{"formula": "TiWSiC3", "sg": "#156", "xc": "r2SCAN", "density of states within about 0.2 eV of the Fermi level [states/eV per atom]": 0.353, "shear modulus (Hill average) [GPa]": 54.16, "Young's modulus (Hill average) [GPa]": 149.7, "elastic constant C11 [GPa]": 354.1, "elastic constant C12 [GPa]": 141.2, "elastic constant C13 [GPa]": 126.8}
{"formula": "Pt2Si3", "sg": "#164", "case": "on the lattice of Pt2Al3", "xc": "HSE06", "calculated band gap [eV]": 0.00}
{"formula": "Co4Ni3Cu", "sg": "P2/m", "case": "-1% uniaxial strain along [010]", "xc": "PBEsol", "volume [Å³/atom]": 10.4}
{"formula": "V2FeNi3", "sg": "P4/mmm", "xc": "HSE06", "density of states within about 0.2 eV of the Fermi level [states/eV per atom]": 0.504, "spin polarisation near the Fermi level [%]": -2.35, "largest spin moment on one atom [μB]": 3.245}
{"formula": "Al4IrCo2", "sg": "#166", "case": "on the lattice of Co2NiAl4", "xc": "MACE-MPA-0 (machine-learned potential)", "elastic constant C44 [GPa]": 99.79, "Poisson's ratio (Hill average)": 0.284, "longitudinal speed of sound in a polycrystal [km/s]": 6.864, "transverse speed of sound in a polycrystal [km/s]": 3.772, "elastic Debye temperature [K]": 533.7}
{"formula": "SnGe5SeTe5", "sg": "#8", "case": "-1.5% uniaxial strain along [001]", "xc": "r2SCAN", "lattice constant a [Å]": 23.39, "lattice constant b [Å]": 4.212, "lattice constant c [Å]": 7.159, "density [g/cm³]": 5.901, "mean distance to the nearest neighbour [Å]": 2.765, "shortest distance from Sn to its first shell of neighbours [Å]": 2.818}
{"formula": "PdCsO6Cl", "sg": "#149", "xc": "PBEsol", "bulk modulus [GPa]": 62}
{"formula": "IrBaK2O4", "sg": "#119", "case": "+2% biaxial strain in the (001) plane", "xc": "M06-SX", "net magnetic moment [μB/atom]": 0.00}
{"formula": "AgCu2", "sg": "#139", "xc": "vdW-DF-cx", "density of states within about 0.2 eV of the Fermi level [states/eV per atom]": 0.275, "mean Fermi velocity [10⁵ m/s]": 10.62}
{"formula": "OsNaBr6", "sg": "#166", "case": "at 1 GPa", "xc": "HSE06", "net magnetic moment [μB/atom]": 0.38}
{"formula": "SnNi2Ba2", "sg": "#15", "xc": "SevenNet-0 (machine-learned potential)", "formation energy [eV/atom]": -0.25}
{"formula": "RhCoTiSi", "sg": "#65", "xc": "r²SCAN-L", "calculated band gap [eV]": 0.00}